Simulation summary

aqueous cleavage of the Si-O bond of Si(OH)3-OAs(OH)2 (a cluster model of arsenic-doped oxide) by water (helped by H3PO4), microsolvated by 3 extra waters, 1 mol/L etchant, associative route by r2SCAN-D4/SMD//B3LYP-D4 (remark: this method missed its lab check; in ωB97M-V/SMD it lies below a neighboring minimum, so is no barrier from that side) -> G$_{rel}$ of the 1st TS (forming Si–O bond, 25 °C, zero at separated reactants) 51.1 kJ/mol
bare Ir(111) substrate, ordered monolayer of the thiol C12H26S (R-SH → RS* + ½ H2, R = dodecyl), 3.93 molecules/nm², 1 per cell by optB88-vdW on rev-vdW-DF2 geometries (remark: not checked against measurements; a thicker slab probably binds a little more strongly) -> average reaction energy per adsorbate (uncoated surface and gas as reference, negative = favourable) -3.03 eV
outward diffusion of H at the Ru/Si-terminated CsCl-type RuSi(110) surface, 1.4 H atoms/nm², from the most stable subsurface site within 2.15 Å of the surface to the most stable surface site by BEEF-vdW on rescaled rev-vdW-DF2 geometries (remark: not checked against measurements) -> overall energy barrier without zero-point correction 0.03 eV
Hf$_{0.5}$Zr$_{0.5}$O$_2$:Ge (25 cat%) in the monoclinic P21/c phase, cell and ions relaxed to zero stress, single Hf$_{12}$Zr$_{12}$Ge$_8$O$_{64}$ SQS cell by r2SCAN+rVV10 (remark: the monoclinic phase is strongly distorted) -> average Z*$_{Born}$(Ge) 4.36 e, average Z*$_{Born}$(Hf) 5.11 e, average Z*$_{Born}$(Zr) 5.26 e, average Z*$_{Born}$(O) -2.49 e
IGZO (#10), $\mathrm{Zn_{Ga}}$-$\mathrm{Mg_{Zn}}$ pair, Ga and Zn ordered in rows, charge 0, spin 1/2, about C1 symmetry, nucleus: O with 1 Mg at 2.00 Å and 3 In at 2.17 to 2.18 Å, 2.85 Å from the atom with the most spin by DD-PBE0 on HSE06 geometries -> Fermi contact hyperfine coupling a$_{iso}$ of ¹⁷O -2.86 MHz, anisotropic ¹⁷O hyperfine coupling constant b (A∥ = a + 2b) -5.08 MHz, ¹⁷O quadrupole coupling constant 1.84 MHz, N↑ − N↓ in the atom's Voronoi cell 0.027 electrons
silicon-I, $\mathrm{H_{i}}$-$\mathrm{C_{Si}}$ pair, total magnetic moment 1 μB for q = 0 and 0 μB for q = -1 by DD-r2SCAN -> generalised configuration coordinate offset ΔQ between the 0 and -1 charge states 1.24 amu^½ Å, max. atomic displacement, 0/-1 0.16 Å
formation of a rearranged WH2⁺ ion via e⁻ + W(O)H2 → WH2⁺ + O + 2e⁻ in the gas phase by r2SCAN-D4//ωB97X-D3(BJ) (remark: not checked against measurements) -> 0 K thermochemical threshold energy 16.08 eV
gas-phase dissociative electron attachment e⁻ + B(OMe) → B⁻ + OCH3 by PBE0-D3(BJ)//ωB97X-D3(BJ) (remark: not checked against measurements) -> 0 K thermochemical threshold energy 5.64 eV